Task: estimate the RPBE on r²SCAN geometries result for vanadium interstitial migration in zirconium disilicide in Cmcm, no. 63 (with b the longest axis and c the shortest) (remark: not checked against measurements).
Answer: migration barrier within the (010) plane 2.92 eV, upper bound on the migration barrier for three-dimensional diffusion 5.38 eV and dissolution energy of V at the rate-limiting saddle point (reference: bulk vanadium) 3.78 eV

Q: What does harmonic transition-state theory on r²SCAN+rVV10//rev-vdW-DF2 give for the reaction Pt(CH3)2(cod)* + H* → Pt(CH3)(cod)* + CH4* on Pt(111) (cod: 1,5-cyclooctadiene) (remark: the same calculation in rev-vdW-DF2 missed its lab check on barriers)?
A: The log10(k_f/s⁻¹) at 200 °C, per site at unit coverages is 3.4, the log10(k_f/s⁻¹) at 300 °C, per site at unit coverages is 5.2, the log10(k_f/s⁻¹) at 400 °C, per site at unit coverages is 6.4 and the log10 of the reverse rate constant in s⁻¹ at 300 °C, per site at unit coverages is 0.1.

Task: estimate the rev-vdW-DF2 result for the band of the bend of OH bonded to Si (mixed with the Si-O stretch of OH bonded to Si; motion of the slab's own bonds; one mode per cell) at the reacting site before the step O-H* + Hf(MeCp)2Me(OMe) → O-Hf(MeCp)2(OMe)* + CH4 on OH-terminated α-cristobalite SiO₂(101) with 4.9 single Si-OH groups per nm² (in-plane cell area of 1.6 nm²) (remark: such values missed their lab check in r2SCAN+rVV10).
Answer: harmonic frequency ω 976 cm^-1

Q: What does PBEsol on HSE06 geometries give for Nb on Hf's site next to a vacancy of O in monoclinic HfO2 in P21/c (charge -2, spin 1/2, on the O site with 4 Hf at a mean 2.20 Å, about C1 symmetry, nucleus: Nb with 6 O at 2.08 to 2.36 Å, part of the defect and with the most spin) (remark: transition-metal guests' couplings missed their lab check; the orbital term is left out, and may be large)?
A: The dipolar ⁹³Nb hyperfine coupling T (A∥ = A_iso + 2T) is -65.8 MHz.

Q: What does TASK on r²SCAN geometries give for Pb-doped InP (F-43m, 6.25% of In sites substituted, 1.2×10²¹ cm⁻³) (periodic dopant array, charge state q = 0, cell fixed to the undoped r2SCAN+rVV10 lattice, no SOC) (remark: not checked against measurements; a negative gap means that bands overlap; its carriers are neither clearly free nor bound)?
A: The theoretical energy gap between the highest occupied and lowest unoccupied bands of the doped cell on the k-point mesh is -0.012 eV.

Task: estimate the HISS result for a Si dangling bond (backed by one Ge, one O and one Si) with added O near the interface of HfO2/SiO2 on Si0.5Ge0.5(001) strained to Si (0.6 Å into the Si0.5Ge0.5 from interface 1, the upper (001) face of Si0.5Ge0.5 against SiO2) (remark: one site in one model; the site was built around H, so may be tight; a lower structure may be missing; the passivant also bonds to other atoms; not checked against measurements).
Answer: passivation reaction energy relative to O₂ molecules, with the Fermi level at Si₀.₅Ge₀.₅ midgap (negative if exothermic) -5.20 eV and passivation reaction energy (negative if exothermic) from H2O, releasing H2 (Fermi level at mid-gap of Si0.5Ge0.5) -2.44 eV

Task: estimate the rev-vdW-DF2 result for the band of the skeletal bend at Mo bonded to Cl and three O (one mode per cell) at the reacting site after the step O-H* + MoO2Cl2 → O-MoO2Cl* + HCl on Si₀.₅Ge₀.₅(100), with OH on each dimer's Si and H on its Ge, on alternate sides of the row (in-plane cell area of 1.2 nm²) (remark: not checked against measurements; one random arrangement of the alloy; the product may have lower forms).
Answer: surface-normal component of the infrared intensity per cell 0.0 km/mol

Task: estimate the LDA result for HfO₂ (polar orthorhombic, No. 29) doped with Al and Ta on 6.25% and 6.25% of the cation sites respectively (ε = 0% (biaxial), (001) film, Hf₂₈Al₂Ta₂O₆₄ SQS supercell, uniform P reversal along the tetragonal-mediated path) (remark: the same calculation in r2SCAN+rVV10 missed its lab check; the tetragonal structure is distorted; real films switch at far lower fields).
Answer: intrinsic coercive field for forward switching, from the steepest slope of the energy path 13.2 MV/cm and intrinsic coercive field from the maximum slope of the switching path, backward 16.4 MV/cm

Q: What does r²SCAN+rVV10 give for acetylacetone (enol) adsorbed on Ge(110), with one H on each top Ge atom (coverage 0.74 per nm², intact)?
A: The E_def,surf is 0.01 eV, the adsorbate distortion energy is 0.00 eV, the interaction term of the adsorption energy, with adsorbate and surface in their deformed geometries is -0.41 eV and the nonlocal dispersion contribution to the adsorption energy is -0.27 eV.

Q: What does TASK on r²SCAN+rVV10 geometries give for 2H-MoTe₂:I (P63/mmc, [I] = 5.4×10²⁰ cm⁻³, 2.08% of Te sites) (bulk layered structure, periodically repeated neutral impurities, r2SCAN+rVV10 lattice of the pure host, spin-orbit coupling not included) (remark: not checked against measurements; the conduction band edge is ill-defined)?
A: The doping-induced conduction band edge shift ΔE_c for the lowest split level (majority spin) is -0.141 eV, the spectral weight of the lowest sublevel of the split conduction band edge (majority spin) is 39 %, the doping-induced shift of the second-lowest sublevel of the split conduction band edge (majority spin) is -0.013 eV and the spectral weight of the second-lowest component of the split conduction band edge, spin majority is 55 %.

Q: What does transition-state theory with Eckart tunneling on r²SCAN-D4//ωB97X-D3(BJ) give for the gas-phase oxidative addition Rh(C2H4)Cp + HF → RhH(C2H4)CpF (remark: the same calculation in ωB97M-V missed its lab check on rates; may be far slower at low pressure)?
A: The log₁₀[k_∞(100 °C)/(cm³ molec⁻¹ s⁻¹)] is -11.9, the log₁₀[k_∞(200 °C)/(cm³ molec⁻¹ s⁻¹)] is -12.1, the log₁₀[k_∞(300 °C)/(cm³ molec⁻¹ s⁻¹)] is -12.2 and the log₁₀[k_∞(400 °C)/(cm³ molec⁻¹ s⁻¹)] is -12.3.

Task: estimate the rev-vdW-DF2 result for the reaction Rh(hfac)(CO)2* → Rh(CO)2* + hfac* on Rh(111) precovered with 0.6 hfac per nm² (1.57 nm² cell, hfac: hexafluoroacetylacetonate) (remark: this method missed its lab check on clean surfaces' barriers; the saddle is mainly another motion than the bond's breaking).
Answer: E_TS − E_IS, with the adsorbed reactant as initial state 0.83 eV, apparent activation energy relative to the gas-phase reactant -2.41 eV and ΔΔE_TS (covered − clean, each vs. gas phase) 0.11 eV

Task: estimate the r2SCAN result for Ar interstitial migration in tantalum(III) nitride in P6̄2m, no. 189 (the diffusing argon pushes a host nitrogen atom off its site and takes its place along the way) (remark: not checked against measurements; the small cell strains the interstitial, raising its energy; the small cell strains the saddle, raising its energy; a lower path may have been missed).
Answer: migration barrier for 3D diffusion without ZPE correction 3.67 eV and ZPE-corrected migration barrier for 3D diffusion 3.66 eV

Q: What does RPBE//rev-vdW-DF2 give for Ni(CH₂CHCH₂)(ads) → Ni(ads) + CH₂CHCH₂(ads) on Ni(111)?
A: The E_TS − E_IS, with the adsorbed reactant as initial state is 0.90 eV.

Q: What does PBEsol give for Nb in Im-3m (in shear on (110) along [1-10], other stresses relaxed) (remark: past the first instability in r2SCAN)?
A: The true stress in shear at 22.8% strain is 9.27 GPa and the true stress in shear at 24.5% strain is 8.93 GPa.

Q: What does HSE06 give for a defect pair of a vanadium dopant on a Si site and a vacancy on the C sublattice in 4H-carborundum (4H polytype, charge -2, spin 1/2, on the hexagonal site of C and the quasi-cubic site of Si, about Cs symmetry, nucleus: Si with 3 C at 1.92 to 1.96 Å and 1 V at 2.58 Å, 2.58 Å from the atom with the most spin, mean of 2 alike) (remark: the isotropic part lacks core polarization)?
A: The weakest principal silicon-29 hyperfine coupling is 93.7 MHz, the intermediate-magnitude principal value of the ²⁹Si hyperfine tensor is 95.2 MHz and the largest-magnitude principal value of the ²⁹Si hyperfine tensor is 110 MHz.

Task: estimate the r²SCAN+rVV10 result for a free-standing (011̄1) film of 6 cation layers cut from hexagonal (P-3m1) La₂O₃ (2×1 slab with NH₃ adsorbed on both sides, 3 per 55 Å² on each, indexed to a 3.9 × 3.9 × 6.1 Å cell) (remark: not checked against measurements; some molecules are loosely bound and turn easily; sensitive to the arrangement of H; the k-mesh can miss a band edge).
Answer: electron affinity measured from the bulk E_C to the mean of the two surface vacuum levels 0.20 eV

Task: estimate the r2SCAN result for a defect pair of a Ca dopant on a Zr site and a Si dopant on a Zr site in monoclinic zirconium(IV) oxide in P2₁/c, no. 14 (q = -2).
Answer: net Bader charge of one oxygen atom located 3.0 Å from the center of the defect, for the higher-valued of 2 kinds of site there -1.35 e, q_Bader(O) for one atom 3.1 Å from the defect center -1.30 e, q_Bader(O) for one atom 3.5 Å from the defect center -1.35 e, O Bader charge (mean of 2 atoms, 3.8 Å from defect centre) -1.31 e, q_Bader(Zr) for one atom 3.8 Å from the defect center 2.63 e and Bader charge of one O atom 3.9 Å from the defect center (lower value of the 2 types at that distance) -1.36 e

Q: What does r²SCAN-D4/SMD//B3LYP-D4 with 12 explicit outer waters give for the loss of H⁺ and H₂O from the neutral complex [Cd(C₃H₂O₄)(H₂O)₆] to form [Cd(C₃H₂O₄)(OH)(H₂O)₄]⁻ in water (ligand, in any protonation state: malonate) (remark: the same calculation in ωB97M-V/SMD missed its lab check; the method's mean absolute error on like measurements is 2.6 log units)?
A: The pKa (25 °C) is 6.2.

Q: What does r2SCAN give for an O atom (bonded to 3 Ga; 2.46 Å from the defect) at an O vacancy with two H 3.9 and 4.1 Å away (charge 0; as two H on metals; the missing O was bonded to 3 Ga; the metals nearest to the vacant site are Ga at 2.1 Å, Ga at 2.1 Å, Ga at 2.8 Å, Ga at 2.9 Å and Ga at 2.9 Å) in amorphous In-Ga oxide (In:Ga = 1:5) (remark: such values missed their lab check; a learned potential made the glass; includes a lasting rearrangement of the glass)?
A: The C_Q (e²qQ/h) of ¹⁷O is 5.55 MHz and the asymmetry parameter of the nuclear quadrupole interaction is 0.42.

Q: What does RPBE give for a single Ni_ad on TiN(111) + 1 ML F (adlayer at the next N lattice positions) (before reaction with the surface) (remark: the same calculation in r2SCAN+rVV10 missed its lab check; rests on an intact structure that is metastable against reacting with the surface; an idealized termination)?
A: The energy gain on adsorption of an isolated atom, E(slab) + E(free atom) − E(adatom/slab) is 0.82 eV.

Task: estimate the LAK + Landauer transport result for Al at the Σ9 (114)[11̄0] symmetric tilt grain boundary in bcc W (solute in place of W, solute density per area 2.35 nm⁻²) (remark: the same calculation in r2SCAN missed its lab check on pure metals' clean boundaries; the functionals differ widely on the added resistance; may not be converged).
Answer: additional specific resistance due to the solute 0.15 fΩ m², area-specific resistance 1.69 fΩ m², mean electron reflectivity 56.4 % and specific Landauer conductance (per unit area) 0.3337 ×10¹⁵ S/m²

Task: estimate the PBEsol result for atomic carbon adsorbed on the (111) surface of cobalt metal in Fm3̄m, no. 225 (bulk-terminated stepped (332) surface, B-type close-packed step with a triangular microfacet, 11.3 Å terraces, C at the step, one per 7.3 Å of step length, coordinated to 1 Co at the step foot, 2 on the terrace and 2 at the step edge).
Answer: vertical distance above the unrelaxed step edge -0.68 Å, Δx from the unrelaxed step edge (+x towards the lower terrace) 1.67 Å and nearest C–Co separation 1.84 Å

Q: What does LAK on r²SCAN geometries give for an O atom (bonded to 1 Ga and 2 Zn; 2.99 Å from the defect) at interstitial H (charge -1; as H on metal; nearest metals Zn at 1.7 Å, Ga at 1.7 Å, Zn at 2.5 Å, Zn at 2.9 Å and Zn at 3.1 Å) in amorphous mixed oxide of indium, gallium and zinc in the atomic proportions 1:3:6 (remark: such values missed their lab check; a learned potential made the glass; usually not the lowest form at this charge)?
A: The C_Q (e²qQ/h) of ¹⁷O is 4.34 MHz.